{"compound": "SrNiGe3", "space_group": "I4mm", "system": "(100) surface, 8.7 Å film", "method": "DFT-PBEsol", "remark": "doubtful", "density of states within about 0.2 eV of the Fermi level [states/eV per atom]": 0.429}
{"compound": "Mn2CrCGe", "space_group": "I4/mcm", "system": "(100) face, film 10.4 angstroms in thickness", "method": "HSE03", "density of states within about 0.2 eV of the Fermi level [states/eV per atom]": 0.393, "spin polarisation near the Fermi level [%]": -8.91, "largest spin moment on one atom [μB]": 3.244}
{"compound": "CaRuSn", "system": "(100)-oriented film, approximately 9 Å thick, indexed in the ordered unit cell, with Cd on the outermost Ca sites", "method": "DFT-r2SCAN", "remark": "doubtful: a label or description may not fit the structure that was computed", "density of states within about 0.2 eV of the Fermi level [states/eV per atom]": 0.498}
{"compound": "Ti3MoN2", "space_group": "C2/m", "system": "(100) face, film 4.2 angstroms in thickness", "method": "DFT-r2SCAN", "density of states within about 0.2 eV of the Fermi level [states/eV per atom]": 0.671}